Computed values

BEEF-vdW on rev-vdW-DF2 geometries gives an ordered monolayer of the thiol C12H26S (R-SH → RS* + ½ H2, R = dodecyl) on (110) face of bare copper (remark: this kind of calculation missed its lab check; without the metal adatoms that real thiolates bind) a packing density with the lowest energy per molecule (out of 3.72, 4.46 and 5.58) of 5.58 molecules/nm².
HSE06 on r2SCAN geometries gives an In atom (bonded to 5 O at 2.08 to 2.25 Å) in amorphous In-Ga-O with In:Ga = 3:1 (defect-free, quenched sample 7) (remark: such values missed their lab check, which had only other elements; a learned potential made the glass) a quadrupole coupling C_Q of ¹¹⁵In of 330 MHz.
r2SCAN gives Rh at the Σ13 (510)[001] STGB in bcc Mo (substituting for Mo 2.2 Å from the boundary plane, one solute atom per 0.76 nm²) (remark: this method missed its lab check) a segregation energy from a substitutional site in bulk Mo (negative if bound) of -0.66 eV.
r2SCAN+rVV10 predicts that the band of the bend of OH bonded to Si (mixed with the Si-O stretch of OH bonded to Si; motion of the slab's own bonds; the higher in wavenumber of 2 such; one mode per cell) at the reacting site before the step O-HfCl3* + Me2NNH2 → O-HfCl2(NHNMe2)* + HCl (earlier: HfCl4 binds at O-H and loses Cl as HCl) on α-cristobalite SiO2(101) with a single-silanol density of 4.9 nm⁻² (1.6 nm² cell) has a share of the named motion in the band of 52 %.
r2SCAN gives an isolated [110] wire in vacuum, 0.99 nm in diameter, of Os2Al3 (space group I4/mmm, no. 139) (25 atoms per repeat, as Al15Os10) a share of the bulk's bonds lost in the ideal cut (bonds of up to 3.2 Å) of 27 % and a share of undercoordinated atoms in the ideal cut of 76 %.
PBE0-D3(BJ)/SMD//B3LYP-D4 predicts that the cleavage of the Si–O bond by H3PO4 in water for the Si(OH)3-OSi(OH)3 cluster model of SiO2 (3 further explicit waters, etchant at 1 mol/L, associative path) (remark: this method missed its lab check) has a log10 of the Eyring rate per bond in s⁻¹ (25 °C, 1 mol/L of etchant) of -1.1.
binary-encounter-Bethe (BEB) theory on G0W0 levels//ωB97X-D3(BJ) predicts that gaseous MoCp(allyl)(CO) (name: (allyl)(carbonyl)(cyclopentadienyl)molybdenum) (remark: not checked against measurements; a ground state's spin is unsure) has a total electron-impact ionization cross section at 8 eV of 0.456 Å², a total electron-impact ionization cross section at 10 eV of 1.76 Å², a total electron-impact ionization cross section at 12 eV of 3.71 Å², a total electron-impact ionization cross section at 15 eV of 7.07 Å², a total electron-impact ionization cross section at 20 eV of 13.5 Å² and a total electron-impact ionization cross section at 30 eV of 22.5 Å².
HISS + one-dimensional multiphonon theory with HSE06 coupling gives Ti at the Si position in sinoite (Si2N2O) (net spin 1 μB at charge -1 and 2 μB at charge -2) (remark: one charge is never the lowest (negative U); depends on where the coupling is taken; such values missed their lab check badly, and real capture can be far faster) a direct multiphonon capture cross-section at 300 K (electron capture at charge -1) of 5.4e-23 cm².
RPBE + harmonic transition-state theory on rescaled r2SCAN geometries and vibrations gives Br migration by the interstitial mechanism in NiSi (space group Pnma) (at rest Br takes a site of Si and pushes that atom out, in the fastest direction, along [010], under 1 bar each of HBr and H2, as if the solution stayed dilute and no compound formed) (remark: not checked against measurements; the small cell strains the interstitial, raising its energy; the small cell strains the saddle, raising its energy; one saddle of the network is mostly a move of host atoms, with an assumed prefactor; reaching this path from the most stable site may cost more) a log10 of the permeability in atoms/(m s) (100 °C) of -86.6, a log10 of the permeability in atoms/(m s) (400 °C) of -40.4 and a log10 of the permeability in atoms/(m s) (800 °C) of -19.0.
r2SCAN+rVV10 predicts that the H2O2/Cu2O(111) adsorption system with a bare substrate (coverage 0.81 per nm², reacted: split into 2 × OH (on Cu), 1 O-O bond opened) (remark: other products may be lower) has a reactive adsorption energy from the gas (negative if exothermic) of -3.52 eV.
TASK gives interstitial hydrogen near the interface between Si3N4 and Si(001) (1.5 Å into the amorphous Si3N4 from interface 2, bonded to 1 N at charge +1, bonded to 1 Si at charge -1) (remark: one site in one model; the H stays a proton, with its electrons on the stack's own atoms; its depth differs with its charge; the same calculation in HSE06 missed its lab check) an effective correlation energy U (charge 0) of -1.48 eV.
ωB97X-D3(BJ) gives the transition state for the gas-phase protolysis reaction WBr5 + PH3 → W(PH2)Br4 + HBr (doublet path) a W-Br distance (breaking bond) of 2.78 Å, a W-Br Mayer bond order (breaking bond) of 0.49, a H-P distance (breaking bond) of 1.92 Å, a H-P Mayer bond order (breaking bond) of 0.26, a W-P distance (forming bond) of 2.53 Å and a W-P Mayer bond order (forming bond) of 0.91.
rev-vdW-DF2 gives the band of the C-C stretch of CH2 bonded to C and Si (mixed with the rock of CH3 bonded to C; the higher in wavenumber of 2 such; one mode per cell) at the reacting site after the step O-H* + Si(nPr)Cl3 → O-Si(nPr)Cl2* + HCl on hydroxylated α-Al2O3(0001) surface with 15.3 bridging OH groups per nm² (1.4 nm² cell) (remark: the product may have lower forms) a mean length of the stretching bonds of 1.537 Å.
RPBE//rev-vdW-DF2 predicts that SiH2Cl2 adsorbed on Ru/Si-terminated CsCl-type RuSi(110) precovered with 12.3 O per nm² (0.97 nm² cell) (remark: the same calculation in rev-vdW-DF2 missed its lab check on clean surfaces; the surface itself rearranges; it may split as it lands; an adsorbed state may be short-lived; the layer has a lower arrangement that the search missed; the search may have missed a lower arrangement of the layer; may include a further rebuilding of the surface; it binds differently on the clean surface) has a change in adsorption energy from the clean surface (positive if weaker) of 1.01 eV.
harmonic transition-state theory on optB88-vdW//rev-vdW-DF2 gives the reaction AlH(CH3)2* → AlH(CH3)* + CH3* on the Al/Ir termination of IrAl(110) precovered by Cl at 7.8 per nm² (1.02 nm² cell) (remark: the same calculation in rev-vdW-DF2 missed its lab check on clean surfaces' barriers; the layer rearranges into a higher form than its reference, and a lower one may exist; the saddle has no imaginary mode on a rigid slab; the surface itself rearranges; the barrier may be too low, as DFT didn't follow the whole path) a log10 of the backward rate constant in s⁻¹ (300 °C, per site at unit coverages) of 4.5.
HISS predicts that interstitial H in amorphous In-Mg oxide (In:Mg = 5:1) (remark: a learned potential made the glass; not checked against measurements; some of its traps are shallow in r2SCAN, and may ionise in a larger cell) has a standard deviation over sites of the energy as a hydroxyl beside two trapped electrons less that as a hydride (charge -1) of 0.53 eV.
PBEsol ΔSCF on HSE06 geometries gives an O atom (bonded to 1 Ga at 1.89 Å and 3 Zn at 1.91 to 2.08 Å; 2.9 Å from the defect's centre; 3.8 Å into the amorphous InGaZn4O7 from the interface) at an O vacancy (charge 0; 1.0 Å into the amorphous InGaZn4O7 from the interface) in a stack of a-Al2O3 on a-InGaZn4O7 (remark: atoms' shifts narrowly missed their lab check; one small model of the interface; includes a wider rearrangement of the stack; atoms move off their sites) a core-level O 1s binding-energy shift (relative to the same atom without the defect) of -0.01 eV, an initial-state part of the O 1s shift (relative to the same atom without the defect) of 0.11 eV and a final-state (screening) part of the O 1s shift (relative to the same atom without the defect) of -0.12 eV.
RPBE//rev-vdW-DF2 predicts that the splitting of surface-bound Si3H8 into surface-bound SiH3SiH2SiH2 and one hydrogen adatom on the Si termination of C54-TiSi2(111) precovered with CH3CH(CH3)O at an areal density of 4.4 nm⁻² (1.36 nm² cell) (remark: the surface itself rearranges; the layer rearranges into a lower form than its reference; an adsorbed state may be short-lived; it may split as it lands; the layer has a lower arrangement that the search missed; the saddle has no imaginary mode on a rigid slab; counts from the reactant's rearranged layer; the top may be too high, as its layer is in a higher form than the reactant's; the search may have missed a lower arrangement of the layer; the barrier may be too low, as DFT didn't follow the whole path; the reactant is unbound in this method, so this means little) has an activation barrier from the adsorbed reactant of 3.37 eV.
r2SCAN gives Ta (space group Im-3m) (in shear on (123) along [-1-11], other stresses relaxed) a strain normal to the plane (at 1.4% shear strain) of 0.1 %, a strain normal to the plane (at 3.5% shear strain) of 0.3 %, a strain normal to the plane (at 7% shear strain) of 0.5 %, a strain normal to the plane (at 10.5% shear strain) of 0.7 % and a strain normal to the plane (at 14% shear strain) of 0.6 %.
r2SCAN molecular dynamics gives the recoil ejection of Si from the surface of rearranged form of amorphous Si3N4 with NH2 and NH, then modified (added HF: 3.4 per nm²) (kick along the outward normal to the Si atom and not to its ligands, which has 3 Si-N and 1 Si-F bonds to the surface or its ligands and lies 2.02 Å below the highest atom, 1.16 nm² cell at 0 K, one trajectory after a recoil of 19.0 eV) (remark: a learned potential made the glass) a gain in potential energy (at 112.81 fs) of 13.33 eV and a gain in potential energy (at 135.27 fs) of 14.22 eV.
r2SCAN gives a Ga atom (bonded to 4 O; 3.19 Å from the defect) at interstitial H (charge -1; as a hydroxyl; nearest metals Ga at 2.4 Å, Ga at 2.4 Å, Ga at 2.5 Å, Ga at 3.0 Å and Ga at 3.2 Å) in Ga2O3 (amorphous) (remark: not checked against measurements; a learned potential made the glass; metals trap two of the electrons; without the cell's charged background, about 0.2 eV higher per unit of positive charge; with the core hole its sign may differ) an initial-state Ga 1s binding-energy shift (relative to its element's mean in the defect-free film) of -0.16 eV and an initial-state Ga 1s binding-energy shift (relative to the same atom without the defect) of -0.23 eV.
r2SCAN on r2SCAN+rVV10 geometries predicts that the adsorbed product of the step O-Hf(NMe2)3* + H2O → O-Hf(NMe2)2(OH)* + HNMe2 (earlier: Hf(NMe2)4 binds at O-H and loses NMe2 as HNMe2) on hydroxylated monoclinic HfO2(001), with 7.6 bridging OH per nm² (coverage 0.95 per nm²) (remark: the product may have lower forms) has a shift of the vacuum level by the adsorbate (relative to the adsorbate-free surface) of -0.37 eV.
HSE06-D3(BJ)//r2SCAN+rVV10 gives the reaction Cu* + en(g) → Cu(en)* (en = ethylenediamine) at a top Cu atom (originally bonded to 3 Cl) on (110) facet of CuCl (1.60 nm² cell) (remark: not checked against measurements; the whole slab distorted, so it may not be the real surface) a reaction energy of the ligand's uptake of -0.78 eV.
detailed balance with unit sticking on optB88-vdW//rev-vdW-DF2 predicts that HF on Al/Cu-terminated η2-CuAl(001) (axis setting b < c < a) (remark: the same calculation in rev-vdW-DF2 missed its lab check on binding energies) has a log10 of the desorption rate constant in s⁻¹ (200 °C) of 10.6, a log10 of the desorption rate constant in s⁻¹ (300 °C) of 11.3 and a log10 of the desorption rate constant in s⁻¹ (400 °C) of 11.8.
RPBE//rev-vdW-DF2 predicts that the dissociation of adsorbed SiH2Cl2 into adsorbed SiH2Cl and Cl on CH2CHCH2-precovered Co/Si-terminated CoSi(100) (3.4 CH2CHCH2/nm²) (1.17 nm² cell) (remark: the layer rearranges into a higher form than its reference, and a lower one may exist; the saddle has no imaginary mode on a rigid slab) has a reverse activation barrier from the separately adsorbed products of 0.77 eV.
LAK on r2SCAN geometries predicts that an O atom (bonded to 2 In and 2 Zn; 3.93 Å from the defect) at an O vacancy holding one H (charge +1; as H on metal; the missing O was bonded to 3 In and 1 Zn; nearest metals In at 2.1 Å, Zn at 2.4 Å, In at 2.6 Å, In at 2.7 Å and In at 3.0 Å) in amorphous In-Zn-O with In:Zn = 2:1 (remark: such values missed their lab check; a learned potential made the glass; includes a lasting rearrangement of the glass) has a quadrupole coupling C_Q of ¹⁷O of -3.76 MHz.
optB88-vdW//rev-vdW-DF2 predicts that COOH/HfSi(210) (Si termination, lattice parameters b < c < a) (remark: the same calculation in rev-vdW-DF2 missed its lab check) has a formation energy (against H2O(g), CH4(g) and H2(g)) of 0.98 eV.
r2SCAN with HSE06 band edges gives Fe on Nb's site in ferroelectric LiNbO3 (space group R3c) (remark: less sure for a partly filled d or f shell; the host's gap is unsure; this method missed its lab check) a transition level above valence band (+4/+3) of 1.24 eV, a transition level below conduction band (+4/+3) of 3.79 eV, a transition level above valence band (+3/0) of 1.26 eV, a transition level below conduction band (+3/0) of 3.77 eV, a transition level above valence band (0/-2) of 2.21 eV and a transition level below conduction band (0/-2) of 2.82 eV.
HSE06 ΔSCF on r2SCAN+rVV10 geometries predicts that a Si atom (bonded to 3 H and N; one of 3 alike) of intact adsorbed trisilylamine on bare anatase TiO2(101) (coverage 0.86 per nm²) (remark: its lab check passed, but had no case like this; at best metastable, as a reacted form is lower) has a core-level Si 2p3/2 binding energy (from the vacuum level of the adsorbate-free surface, calibrated to one measured line) of 106.92 eV.
PBEsol on HSE06 geometries predicts that Ni at the Zr position in monoclinic ZrO2 (space group P2_1/c, no. 14) (charge 0, spin 1, about C1 symmetry, nucleus: O with 1 Ni at 1.86 Å and 2 Zr at 2.07 to 2.08 Å, 1.86 Å from the atom with the most spin) (remark: a lower, rearranged state exists; not a gapped ground state in this method) has an isotropic ¹⁷O hyperfine coupling a of -3.63 MHz, an axial ¹⁷O hyperfine coupling b (A∥ = a + 2b) of -0.69 MHz, a quadrupole coupling eQVzz/h of ¹⁷O of -6.43 MHz and a net spin on the atom (in its Voronoi cell) of -0.003 electrons.
HSE06 on r2SCAN geometries gives a Zn atom (bonded to 4 O; 3.48 Å from the defect) at an O vacancy holding one H (charge -1; as H on metal; the missing O was bonded to 1 Ga and 2 Zn; nearest metals Zn at 1.6 Å, Ga at 1.7 Å, Zn at 2.1 Å, Zn at 3.2 Å and Ga at 3.3 Å) in amorphous In-Ga-Zn oxide (In:Ga:Zn = 1:1:2) (remark: such values missed their lab check; a learned potential made the glass; it may ionize in a larger cell; metals trap two of the electrons, and in HSE06 such forms are almost never as stable as charge +1) a quadrupole coupling C_Q of ⁶⁷Zn of 14.3 MHz.
r2SCAN predicts that SiC(10-14) surface (space group P6_3mc, no. 186) (4H polytype, 16.5 Å slab, relaxed in the 1×1 cell, cut between atomic planes 0.16 Å apart, with Si outermost on one side and C on the other, on the side cut with Si outermost, for the Si atom 0.80 Å below the outermost atom) (remark: may depend on the slab's thickness) has an outward displacement from the bulk site of -0.23 Å, a lateral displacement from the bulk site of 0.30 Å, a Bader charge of 2.66 e, a shortest Si-C distance of 1.754 Å and an atomic magnetic moment of 0.00 μB.